1. VCu5Al2 (space group Pmmm), neutral Cu-on-V antisite, 32-atom cell: r2SCAN (remark: doubtful) total spin magnetic moment of the cell 1.99 Bohr magnetons
2. CuNiZr₄ (space group I422, tetragonal), Ta_Zr center, 1 of 16 replaced: LDA (remark: doubtful: it includes the strain energy of another functional's geometry) substitution energy 0.44 eV